Calculated properties

Q: What does PBE+SOC give for ordered Hf<sub>0.5</sub>Ti<sub>1.5</sub>N (Amm2, orthorhombic)?
A: The density of states within about 0.2 eV of the Fermi level is 0.464 states/eV per atom.